Computed values

CoCu (Pm-3m), at 10 GPa / DFT-LDA / density of states within about 0.2 eV of the Fermi level: 0.784 states/eV per atom / mean Fermi velocity: 3.471 10⁵ m/s / spin polarisation near the Fermi level: -72.94 % / largest spin moment on one atom: 1.325 μB
ordered Zr₀.₅Ti₀.₅N (P6̄m2, no. 187), -1.5% biaxial strain in the (0001) plane / DFT (PBEsol) / density of states within about 0.2 eV of the Fermi level: 0.293 states/eV per atom / mean Fermi velocity: 4.364 10⁵ m/s / energy relative to the unstrained cell: 9.486 meV/atom / mean in-plane stress, positive in tension: -9.337 GPa
CdZnSi (P6̄m2, no. 187) / PBE+D3(BJ) / density of states within about 0.2 eV of the Fermi level: 0.399 states/eV per atom
NbTa₅IrPt (Pmm2, no. 25), -1% biaxial strain in the (100) plane / r2SCAN meta-GGA / density of states within about 0.2 eV of the Fermi level: 0.679 states/eV per atom / energy relative to the unstrained cell: 5.908 meV/atom / mean in-plane stress, positive in tension: -5.615 GPa
MnFe5 (P2/m), -0.5% biaxial strain in the (010) plane / DFT (PBEsol) / density of states within about 0.2 eV of the Fermi level: 1.038 states/eV per atom / spin polarisation near the Fermi level: 44.12 % / largest spin moment on one atom: 2.179 μB / energy relative to the unstrained cell: 0.744 meV/atom / mean in-plane stress, positive in tension: -2.266 GPa
platinum digermanide (I4/mmm, no. 139) / DFT (PBEsol) / density of states within about 0.2 eV of the Fermi level: 0.570 states/eV per atom / mean Fermi velocity: 5.873 10⁵ m/s / energy relative to the Pnnm structure: 367.1 meV/atom
CoNi₃GeSi₃ (Pm, no. 6) / DFT-LDA / density of states within about 0.2 eV of the Fermi level: 0.264 states/eV per atom
VMoP2 (P3m1) / LAK / density of states within about 0.2 eV of the Fermi level: 0.513 states/eV per atom
Ta2NbC3 (P-6), on the lattice of Ta2NbN3 / DFT (PBE) / density of states within about 0.2 eV of the Fermi level: 0.692 states/eV per atom
NdGeSi (Imma), -3% biaxial strain in the (001) plane / r2SCAN meta-GGA (remark: doubtful) / density of states within about 0.2 eV of the Fermi level: 0.737 states/eV per atom / spin polarisation near the Fermi level: 46.77 %
LaMnRuSi2 (I-4m2), -1.5% uniaxial strain along [100] / DFT (PBEsol) / density of states within about 0.2 eV of the Fermi level: 0.482 states/eV per atom / spin polarisation near the Fermi level: -0.22 % / largest spin moment on one atom: 2.457 μB / energy relative to the unstrained cell: 1.925 meV/atom / uniaxial stress, positive in tension: -2.371 GPa
Ag6InSn (P4/mmm), +2% biaxial strain in the (001) plane / DFT-LDA / density of states within about 0.2 eV of the Fermi level: 0.303 states/eV per atom / energy relative to the unstrained cell: 2.343 meV/atom / mean in-plane stress, positive in tension: 1.083 GPa
TiSi2C3 (P3m1) / r2SCAN meta-GGA / density of states within about 0.2 eV of the Fermi level: 0.353 states/eV per atom
CoPdSi₂ (P2₁, no. 4) / r2SCAN meta-GGA / density of states within about 0.2 eV of the Fermi level: 0.400 states/eV per atom
Mn2CoO3 (P-3m1) / DFT (PBEsol) / density of states within about 0.2 eV of the Fermi level: 0.685 states/eV per atom / spin polarisation near the Fermi level: 1.33 % / largest spin moment on one atom: 4.094 μB
MnFe2Ni3 (P4/mmm), +1% biaxial strain in the (001) plane / rSCAN / density of states within about 0.2 eV of the Fermi level: 0.538 states/eV per atom / spin polarisation near the Fermi level: -43.71 % / largest spin moment on one atom: 3.445 μB
TiSi2 (Fm-3m) / DFT (PBE) / density of states within about 0.2 eV of the Fermi level: 1.111 states/eV per atom / mean Fermi velocity: 3.387 10⁵ m/s / spin polarisation near the Fermi level: 19.35 %
NbW₃S₈, 2D sheet, -1.2% uniaxial strain along a shortest lattice vector / DFT (PBE) / density of states within about 0.2 eV of the Fermi level: 0.328 states/eV per atom
WAs (I41md) / MS2 / density of states within about 0.2 eV of the Fermi level: 0.616 states/eV per atom / mean Fermi velocity: 4.195 10⁵ m/s
Hf₃InN₄ (Pm3̄m, no. 221) / DFT-LDA / density of states within about 0.2 eV of the Fermi level: 0.305 states/eV per atom
Pt2In3 (P-3m1) / DFT (PBE) / density of states within about 0.2 eV of the Fermi level: 0.249 states/eV per atom / Drude plasma energy (mean over directions): 5.103 eV / Drude plasma energy (in the basal plane): 5.551 eV / Drude plasma energy (along c): 4.061 eV / resistivity times mean free path, ρλ (mean over directions): 18.52 10⁻¹⁶ Ω m² / resistivity times mean free path, ρλ (in the basal plane): 15.96 10⁻¹⁶ Ω m²
Mg₄As₂Se (P4/mmm, no. 123) / DFT (PBEsol) / density of states within about 0.2 eV of the Fermi level: 0.415 states/eV per atom
TiReTe₄ (P6̄m2, no. 187) / DFT-LDA / density of states within about 0.2 eV of the Fermi level: 0.739 states/eV per atom
rock-salt titanium nitride (Fm3̄m, no. 225), -0.75% biaxial strain in the (110) plane / RPBE / density of states within about 0.2 eV of the Fermi level: 0.419 states/eV per atom / mean Fermi velocity: 7.084 10⁵ m/s